Compound; Symmetry; Functional; Average distance from the Ce site to its first coordination shell [Å]
Ce₂TaPO₈; Cm, monoclinic; PBE; 2.474